We ran r2SCAN on Ba2TmO3F (P4/nmm) and found that its n-type DOS effective mass is 0.80 m_e, its 300 K effective density of conduction-band states NC is 1.8e+19 cm⁻³, its energy offset of the second conduction band from the first is 0.44 eV, its hole effective mass is 1.5 m_e, its effective hole mass for density of states calculations is 4.1 m_e and its valence band effective density of states Nv at 300 K is 2.1e+20 cm⁻³.